polar orthorhombic (Pca21) ZrO2 with La on 6.25% of the cation sites and compensating vacancies on 1.56% of the O sites, clamped to the polar phase's (001) plane at -2% biaxial strain, in its own lowest orientation, one quasi-random Zr30La2O63 cell by HSE06 on r²SCAN+rVV10 geometries (remark: not checked against measurements) => highest occupied level relative to that of the polar Pca2_1 film, aligned at the anions -0.06 eV, ΔE$_{CBM}$ vs polar Pca21 film (anion alignment) -0.07 eV
P21/c monoclinic phase of ZrO$_2$ with In dopants at 6.25% of cation sites and charge-neutralizing O vacancies at 1.56% of sites, epitaxially strained to the (001) plane of the polar phase at -2% biaxial strain, in its own lowest-energy orientation, single Zr$_{30}$In$_2$O$_{63}$ SQS by HSE06 on r²SCAN+rVV10 geometries (remark: not checked against measurements) => highest occupied level relative to that of the polar Pca2_1 film, aligned at the anions -0.14 eV, ΔE$_{CBM}$ vs polar Pca21 film (anion alignment) -0.15 eV
magnesium-doped HfO$_2$, antipolar orthorhombic phase (Pbca), 6.25% of cation sites doped, 3.12% of oxygen sites vacant as compensation, epitaxially strained to the (111) plane of the polar phase at +2% biaxial strain, in its own lowest-energy orientation, single Hf$_{30}$Mg$_2$O$_{62}$ SQS by HSE06 on r²SCAN+rVV10 geometries (remark: not checked against measurements) => highest occupied level relative to that of the polar Pca2_1 film, aligned at the anions -0.02 eV, ΔE$_{CBM}$ vs polar Pca21 film (anion alignment) -0.01 eV
t-Hf$_{0.5}$Zr$_{0.5}$O$_2$:Sr (P42/nmc) with 3.12% Sr on the cation sublattice and 1.56% charge-compensating V_O on the O sublattice, epitaxially strained to the (111) plane of the polar phase at +1% biaxial strain, in its own lowest-energy orientation, single Zr$_{16}$Hf$_{15}$SrO$_{63}$ SQS by HSE06 on r²SCAN+rVV10 geometries (remark: not checked against measurements) => highest occupied level relative to that of the polar Pca2_1 film, aligned at the anions -0.03 eV, ΔE$_{CBM}$ vs polar Pca21 film (anion alignment) 0.51 eV